DFT results

| Formula | Symmetry | Method | Result |
|---|---|---|---|
| Ba5P5Br3 | C2/m | HSE06 | computed band gap 0.00 eV |
| TlCoF4 | C2/c | r²SCAN+U | volume 14.6 Å³ per atom |
| LaNiIrSnP | P4/nmm, no. 129 | r2SCAN | plasma frequency 3.30 eV; rms Fermi velocity 3.69 ×10⁵ m/s; resistivity times mean free path 19.3 ×10⁻¹⁶ Ω m²; lowest plasma frequency 2.49 eV; highest plasma frequency 3.63 eV; resistivity times mean free path along best axis 16.7 ×10⁻¹⁶ Ω m² |
| rhodium palladium boride (Rh₃Pd₂B₂) | C2/m, no. 12 | r2SCAN | states at the Fermi level per eV per atom of its element (Rh 4d) 1.29; states at the Fermi level per eV per atom of its element (Pd 4d) 0.52; states at the Fermi level per eV per atom of its element (B 2p) 0.10 |